When a V8W(101) slab (#139) (film thickness 11.3 Å) is calculated with HSEsol, the calculated band gap is 0.0 eV.

When an Ag2CdGeSeTe3(010) slab (#8) (film thickness 8.8 Å) is calculated with DFT-HSE06, the ionization energy is 5.7 eV.

We ran DFT-HSE06 on a neutral vacancy on the Pd sublattice in Pd3Tl2Se2 (#166) (vs. pure elements, 28 atoms/cell) (remark: doubtful: it includes the strain energy of another functional's geometry) and found that its formation energy is 0.9 eV.

When Ca3CuIn3Si2 (#157) is calculated with DFT-r2SCAN, the lattice constant a is 7.263 Å and the lattice constant c is 4.414 Å.

When the (100) surface of V2In (I4/mmm) (4.7 Å film) is calculated with DFT-PBEsol, the calculated band gap is 0.0 eV.

When Hf5Co2Pt (Fmmm) is calculated with r2SCAN+rVV10, the density of states within about 0.4 eV of the Fermi level is 0.977 states/eV per atom.

We ran SG4 on substitutional Ge on the As site (site 3 of 5) in In4Ga2PAs5 (#25) (1 in every 10 substituted) (remark: doubtful: it includes the strain energy of another functional's geometry) and found that its substitution energy is 1.0 eV.

When Si substituting for In in CuAu-ordered CuInS2 (P-4m2) (1 in 8) is calculated with DFT-r2SCAN, the lattice constant a is 3.931 Å, the lattice constant c is 5.416 Å, the mean distance from the doped site to its 4 nearest neighbours is 2.183 Å and the change in volume per atom is -1.372 %.

We ran HSE12 on the (010) surface of CaV2O6 (C2/c) (9.8 Å film) (remark: doubtful: it includes the strain energy of another functional's geometry) and found that its surface energy is 0.5 J/m2.

When a U2Co3Si(10-10) slab (#194) (film thickness 4.4 Å) is calculated with DFT-PBEsol (remark: doubtful), the work function is 3.5 eV.

When Y2Pd2In (#127) is calculated with DFT-HSE06, the calculated band gap is 0.0 eV.

We ran DFT-PBEsol on HgTl2PbBr4 (#12) and found that its calculated band gap is 1.5 eV.

We ran GAM on substitutional In on the Ga site (site 2 of 5) in Ga5AlAsSb5 (#156) (1 in every 15 substituted) and found that its substitution energy is 0.4 eV.

We ran DFT-HSE06 on a neutral vacancy on the N sublattice (next to 2 Mo, 1 Ti and 3 Zr) in ordered Zr1.5Ti0.5MoN3 (#2) (36-site supercell) and found that its density of states within about 0.4 eV of the Fermi level is 0.280 states/eV per atom.

When ordered HfSn0.5Ge0.5O4 (#119) is calculated with DFT-r2SCAN, the volume is 12 Å³/atom.

We ran DFT-PBEsol on spinel ZnAl2Se4 and found that its formation energy is -0.8 eV/atom.

When a Zr5TiC6(100) slab (#12) (film thickness 20.8 Å) is calculated with DFT-HSE06 (remark: doubtful: it includes the strain energy of another functional's geometry), the surface energy is 1.6 J/m2.

When Al4BN4P (#8) is calculated with DFT-PBEsol, the volume is 11 Å³/atom.

When the neutral O self-interstitial in LiMnO2 (#70) (32-site supercell) is calculated with PBEsol0, the calculated widest gap near the Fermi level is 4.122 eV, the calculated gap between filled and empty levels is 4.122 eV, the net spin moment of the cell is 0.000 μB and the largest spin moment on one atom is 3.443 μB.

When Mo substituting for Ti (next to 4 C and 2 N) in HfTi3C2N2 (P4/mmm) (1 in 12) is calculated with DFT (LDA) (remark: doubtful: it includes the strain energy of another functional's geometry), the substitution energy is 2.1 eV.

We ran DFT-r2SCAN on TaMnNiRh5 (Pmmm) and found that its volume is 14 Å³/atom.

Measurements on BaTiO3 (P4mm) find an electron affinity of 3.82 eV. We ran DFT-r2SCAN on the (110) surface of BaTiO3 (C2/c) (15.1 Å film) and found that its electron affinity is 1.8 eV.

We ran DFT-PBEsol on a (010)-oriented slab of RuCuO4 (~9 Å slab cut parallel to {100} of the tetragonal parent structure, with N occupying the outermost O sites) and found that its density of states within about 0.2 eV of the Fermi level is 0.335 states/eV per atom.

When Ru5AuGa6 (Immm) is calculated with DFT-PBEsol, the density of states within about 0.4 eV of the Fermi level is 0.502 states/eV per atom, the shear modulus (Hill average) is 92.81 GPa, the Young's modulus (Hill average) is 242.9 GPa, the Poisson's ratio (Hill average) is 0.308, the longitudinal speed of sound in a polycrystal is 5.440 km/s and the transverse speed of sound in a polycrystal is 2.863 km/s.